Simulation summary

When the gas-phase reaction Sc(Me-amd)3 → Sc(Me-amd)2 + Me-amd (Me-amd: N,N'-dimethylacetamidinate) is calculated with a collision-limit estimate on ωB97M-V//PBE0-D3(BJ) with Lindemann falloff (remark: not checked against measurements), the log10 of an upper bound on the rate constant in s⁻¹ (300 °C, in 100 Pa of N2) is -21.0.